Relaxed structures from a DFT study of these cases:
- an inhibitor layer of butanethiol (bound by BuSH → C4H9S* + ½ H2) on Ru(0001), with a full layer of H in fcc hollows
- a full inhibitor layer of butanethiol (bound by BuSH → C4H9S* + ½ H2) on Ru(0001), with a full layer of H in fcc hollows

They can include metastable forms and reference structures, such as a clean host or a free molecule. Learned potentials proposed many of the starting structures, and made any amorphous part.

A slab (H25Ru100), relaxed in r2SCAN+rVV10 with the first 50 atoms held:
125
Lattice="13.485 0 0 -6.7425 11.6784 0 0 0 27.5" pbc="T T F"
Ru 0 1.557 6
Ru 2.697 1.557 6
Ru 5.394 1.557 6
Ru 8.091 1.557 6
Ru 10.788 1.557 6
Ru -1.349 3.893 6
Ru 1.348 3.893 6
Ru 4.045 3.893 6
Ru 6.742 3.893 6
Ru 9.439 3.893 6
Ru -2.697 6.229 6
Ru 0 6.229 6
Ru 2.697 6.229 6
Ru 5.394 6.229 6
Ru 8.091 6.229 6
Ru -4.046 8.564 6
Ru -1.349 8.564 6
Ru 1.348 8.564 6
Ru 4.045 8.564 6
Ru 6.742 8.564 6
Ru -5.394 10.9 6
Ru -2.697 10.9 6
Ru 0 10.9 6
Ru 2.697 10.9 6
Ru 5.394 10.9 6
Ru 1.348 0.779 8.126
Ru 4.045 0.779 8.126
Ru 6.742 0.779 8.126
Ru 9.439 0.779 8.126
Ru 12.136 0.779 8.126
Ru 0 3.114 8.126
Ru 2.697 3.114 8.126
Ru 5.394 3.114 8.126
Ru 8.091 3.114 8.126
Ru 10.788 3.114 8.126
Ru -1.349 5.45 8.126
Ru 1.348 5.45 8.126
Ru 4.045 5.45 8.126
Ru 6.742 5.45 8.126
Ru 9.439 5.45 8.126
Ru -2.697 7.786 8.126
Ru 0 7.786 8.126
Ru 2.697 7.786 8.126
Ru 5.394 7.786 8.126
Ru 8.091 7.786 8.126
Ru -4.046 10.121 8.126
Ru -1.349 10.121 8.126
Ru 1.348 10.121 8.126
Ru 4.045 10.121 8.126
Ru 6.742 10.121 8.126
Ru 0.003 1.555 10.235
Ru 2.7 1.556 10.235
Ru 5.397 1.555 10.235
Ru 8.094 1.555 10.235
Ru 10.791 1.556 10.235
Ru -1.346 3.891 10.235
Ru 1.351 3.891 10.235
Ru 4.048 3.891 10.235
Ru 6.745 3.891 10.235
Ru 9.442 3.891 10.235
Ru -2.694 6.227 10.235
Ru 0.003 6.227 10.235
Ru 2.7 6.227 10.235
Ru 5.397 6.227 10.235
Ru 8.094 6.227 10.235
Ru -4.043 8.562 10.235
Ru -1.346 8.563 10.235
Ru 1.351 8.563 10.235
Ru 4.048 8.562 10.235
Ru 6.745 8.563 10.235
Ru -5.391 10.898 10.235
Ru -2.694 10.898 10.235
Ru 0.003 10.898 10.235
Ru 2.7 10.898 10.235
Ru 5.397 10.898 10.235
Ru 1.349 0.778 12.346
Ru 4.046 0.778 12.346
Ru 6.743 0.778 12.346
Ru 9.44 0.778 12.346
Ru 12.137 0.778 12.346
Ru 0 3.114 12.346
Ru 2.698 3.114 12.346
Ru 5.394 3.114 12.346
Ru 8.092 3.114 12.346
Ru 10.789 3.114 12.346
Ru -1.348 5.45 12.346
Ru 1.349 5.45 12.346
Ru 4.046 5.45 12.346
Ru 6.743 5.45 12.346
Ru 9.44 5.45 12.346
Ru -2.697 7.785 12.346
Ru 0.001 7.785 12.346
Ru 2.698 7.785 12.346
Ru 5.394 7.785 12.346
Ru 8.092 7.785 12.346
Ru -4.045 10.121 12.346
Ru -1.348 10.121 12.346
Ru 1.349 10.121 12.346
Ru 4.046 10.121 12.346
Ru 6.743 10.121 12.346
H -0.001 0.001 13.379
H 2.696 0 13.379
H 5.393 0.001 13.379
H 8.09 0.001 13.379
H 10.787 0 13.379
H -1.349 2.337 13.379
H 1.347 2.336 13.379
H 4.045 2.336 13.379
H 6.742 2.336 13.379
H 9.439 2.336 13.379
H -2.698 4.672 13.379
H -0.001 4.67 13.379
H 2.696 4.671 13.379
H 5.393 4.672 13.379
H 8.09 4.672 13.379
H -4.046 7.008 13.379
H -1.348 7.008 13.379
H 1.346 7.008 13.379
H 4.045 7.007 13.379
H 6.742 7.007 13.379
H -5.395 9.343 13.379
H -2.698 9.343 13.379
H -0.001 9.343 13.379
H 2.696 9.343 13.379
H 5.393 9.343 13.379

A slab (C24H79Ru100S6), relaxed in r2SCAN+rVV10 with the first 50 atoms held:
209
Lattice="13.485 0 0 -6.7425 11.6784 0 0 0 27.5" pbc="T T F"
Ru 0 1.557 6
Ru 2.697 1.557 6
Ru 5.394 1.557 6
Ru 8.091 1.557 6
Ru 10.788 1.557 6
Ru -1.349 3.893 6
Ru 1.348 3.893 6
Ru 4.045 3.893 6
Ru 6.742 3.893 6
Ru 9.439 3.893 6
Ru -2.697 6.229 6
Ru 0 6.229 6
Ru 2.697 6.229 6
Ru 5.394 6.229 6
Ru 8.091 6.229 6
Ru -4.046 8.564 6
Ru -1.349 8.564 6
Ru 1.348 8.564 6
Ru 4.045 8.564 6
Ru 6.742 8.564 6
Ru -5.394 10.9 6
Ru -2.697 10.9 6
Ru 0 10.9 6
Ru 2.697 10.9 6
Ru 5.394 10.9 6
Ru 1.348 0.779 8.126
Ru 4.045 0.779 8.126
Ru 6.742 0.779 8.126
Ru 9.439 0.779 8.126
Ru 12.136 0.779 8.126
Ru 0 3.114 8.126
Ru 2.697 3.114 8.126
Ru 5.394 3.114 8.126
Ru 8.091 3.114 8.126
Ru 10.788 3.114 8.126
Ru -1.349 5.45 8.126
Ru 1.348 5.45 8.126
Ru 4.045 5.45 8.126
Ru 6.742 5.45 8.126
Ru 9.439 5.45 8.126
Ru -2.697 7.786 8.126
Ru 0 7.786 8.126
Ru 2.697 7.786 8.126
Ru 5.394 7.786 8.126
Ru 8.091 7.786 8.126
Ru -4.046 10.121 8.126
Ru -1.349 10.121 8.126
Ru 1.348 10.121 8.126
Ru 4.045 10.121 8.126
Ru 6.742 10.121 8.126
Ru 5.385 1.537 10.228
Ru -0.003 1.552 10.242
Ru 2.702 1.554 10.234
Ru 8.105 1.551 10.228
Ru 10.789 1.557 10.247
Ru -1.344 3.879 10.215
Ru 1.351 3.896 10.224
Ru 4.047 3.905 10.22
Ru 6.759 3.905 10.232
Ru 9.437 3.892 10.24
Ru -2.7 6.226 10.225
Ru 2.7 6.238 10.234
Ru 5.396 6.232 10.217
Ru 8.085 6.239 10.237
Ru -4.056 8.555 10.218
Ru -1.337 8.558 10.236
Ru 1.341 8.554 10.25
Ru 4.045 8.552 10.239
Ru 6.749 8.552 10.246
Ru -5.373 10.903 10.211
Ru -2.694 10.899 10.217
Ru 0 10.901 10.206
Ru 2.701 10.899 10.205
Ru 5.386 10.904 10.221
Ru 0.011 6.24 10.277
Ru 6.749 0.819 12.338
Ru 2.732 3.091 12.305
Ru 5.396 3.082 12.298
Ru -1.355 5.447 12.282
Ru 4.042 5.421 12.331
Ru -2.706 7.815 12.311
Ru 8.123 7.813 12.337
Ru -4.044 10.083 12.31
Ru -1.334 10.093 12.314
Ru 1.341 10.119 12.314
Ru 4.03 10.129 12.273
Ru 6.765 10.134 12.325
Ru 1.316 0.74 12.375
Ru 12.204 0.723 12.357
Ru 8.067 3.071 12.355
Ru 0.042 3.177 12.388
Ru 10.806 3.198 12.372
Ru 1.349 5.377 12.448
Ru 9.48 5.439 12.39
Ru 6.721 5.458 12.45
Ru 2.768 7.821 12.433
Ru 5.335 7.78 12.426
Ru 9.456 0.748 12.48
Ru 4.05 0.751 12.509
Ru -0.023 7.817 12.454
H 5.461 9.325 13.238
H 10.813 0.009 13.332
H 1.402 2.301 13.259
H 9.526 2.323 13.299
H 12.118 2.303 13.258
H 3.991 3.96 13.318
H 8.099 4.714 13.293
H -1.444 6.991 13.283
H 1.396 6.982 13.269
H 6.788 7.059 13.343
H -1.318 11.613 13.325
H 1.357 11.639 13.334
H -4.058 7.036 13.354
H -5.35 9.311 13.382
H -2.665 9.342 13.37
H 2.555 9.393 13.377
H 0.023 9.607 13.397
H -4.014 11.601 13.361
H 3.571 2.075 13.507
H 5.389 5.23 13.52
H 2.735 5.461 13.486
H 4.154 0.794 14.111
H 9.485 0.792 14.081
H 6.679 5.349 14.051
S 0.008 0.066 14.239
S 6.748 2.328 14.158
S 10.681 4.647 14.202
S 0.46 4.356 14.412
S 4.069 7.526 14.453
H 4.441 9.907 14.799
H 2.741 3.837 15.018
H -2.339 7.676 15.131
S 0.052 7.799 15.199
H 0.081 6.439 15.273
H 6.687 0.242 15.392
H -0.838 2.039 15.356
H -1.679 10.098 15.354
H 11.549 0.659 15.52
H 1.638 2.549 15.503
C 1.778 3.634 15.484
H 7.895 4.431 15.55
H 9.122 6.617 15.514
C 4.289 9.062 15.474
C 12.593 0.975 15.603
C 7.047 1.24 15.645
H 9.798 2.882 15.589
H 8.135 1.198 15.747
C 9.967 3.944 15.776
H 2.231 9.531 15.808
C -1.617 8.017 15.881
H -3.985 9.429 15.938
H 5.23 8.9 16.009
H 6.71 6.573 16.141
H 4.512 4.175 16.242
C -1.858 9.472 16.237
H 3.295 0.138 16.289
C 8.707 4.644 16.251
C 3.132 9.37 16.409
H 10.788 4.051 16.491
C 8.812 6.149 16.453
C -3.28 9.702 16.732
H 5.284 1.753 16.75
H 1.627 5.324 16.803
H -1.698 7.375 16.761
C 6.372 1.802 16.876
C 1.699 4.232 16.878
C 7.485 6.754 16.893
H 3.359 10.333 16.893
C -0.313 0.665 16.964
H 0.719 1.026 17.014
H 6.621 2.861 16.985
H 2.627 7.372 17.001
H 7.569 7.835 17.029
H -1.139 9.785 17.003
H 4.066 5.624 17.13
H 6.468 11.258 17.115
H 8.424 4.173 17.204
C 4.204 4.545 17.223
H 9.592 6.37 17.191
C -3.508 11.147 17.153
H 0.783 3.891 17.374
C 2.861 8.326 17.485
H -3.483 9.032 17.576
H -4.489 11.277 17.61
H 3.052 2.787 17.745
C 2.926 3.878 17.722
H 7.141 6.32 17.837
H -1.19 2.388 17.909
H 5.032 4.371 17.912
H -2.756 11.465 17.881
H 11.328 0.931 18.045
H 4.917 7.779 17.955
H 1.958 8.614 18.033
H -0.21 11.669 18.033
C 6.782 1.052 18.14
C 12.357 1.308 18.084
H 7.872 1.099 18.249
C 4.02 8.147 18.458
H 2.738 4.187 18.756
H 4.276 9.097 18.938
H 3.773 7.432 19.245
H 5.023 1.585 19.292
C 6.111 1.624 19.383
C -0.522 1.039 19.455
H 0.494 1.436 19.514
H 6.39 2.671 19.527
H 6.272 11.644 19.653
H 6.393 1.074 20.282
H 12.378 1.499 20.253
